At the r2SCAN + spin-orbit coupling level, electrons in Ge2TeS2 (space group Cc) shows a Seebeck coefficient at 600 K (doping 1e+18 per cm³) of -680 μV/K, a Seebeck coefficient at 600 K (doping 1e+19 per cm³) of -482 μV/K, a Seebeck coefficient at 600 K (doping 1e+20 per cm³) of -289 μV/K and a Seebeck coefficient at 600 K (doping 1e+21 per cm³) of -117 μV/K.
According to r²SCAN, orthorhombic LiAlSe2 (space group No. 33) (at 600 K) has a cubic forces at classical thermal displacements percent of harmonic of 29, a four phonon percent of heat carrying phonons scattering of 20 and a tunnelling percent of conductivity of 4.
According to HSE06 + spin-orbit coupling, n-type conduction in Ba$_7$Cl$_2$F$_{12}$ (space group No. 174) has a Seebeck coefficient at 600 K (doping 1e+18 per cm³) of -526 μV/K, a Seebeck coefficient at 600 K (doping 1e+19 per cm³) of -330 μV/K, a Seebeck coefficient at 600 K (doping 1e+20 per cm³) of -149 μV/K and a Seebeck coefficient at 600 K (doping 1e+21 per cm³) of -25 μV/K.
According to r2SCAN+U, Na$_2$MnP$_2$O$_7$ (sodium manganese pyrophosphate) (space group No. 2) has a rms displacement at 298 K (Na, a) of 0.143 Å, a rms displacement at 298 K (Na, b) of 0.196 Å, a rms displacement at 298 K (Na, c) of 0.156 Å, a rms displacement at 298 K (Mn, a) of 0.091 Å, a rms displacement at 298 K (Mn, b) of 0.082 Å and a rms displacement at 298 K (Mn, c) of 0.088 Å.